| crystal | space group | system | theory | lattice constant a [angstrom] | unit-cell edge length c [angstrom] | density [g/cc] | mean distance to the closest neighbouring atom [angstrom] | smallest first-neighbour distance of magnesium [angstrom] | longest Mg bond length in the first coordination shell [angstrom] |
|---|---|---|---|---|---|---|---|---|---|
| trigonal MgCd₂S₃ | P3̄m1, trigonal | +4.5% biaxial strain parallel to (0001) | r²SCAN | 3.971 | 9.013 | 4.658 | 2.728 | 2.697 | 2.697 |